First-principles data

1. NaHoF4 (P4/mmm): r2SCAN+rVV10 (remark: 4f moments left out) net magnetic moment 0.00 μB per atom
2. monoclinic NaLi$_2$N$_3$ (P2/m, monoclinic): r²SCAN net magnetic moment 0.00 μB per atom
3. VW4C4N (P3m1): r²SCAN net magnetic moment 0.00 μB per atom
4. LuBO3 (P21/c): r²SCAN net magnetic moment 0.00 μB per atom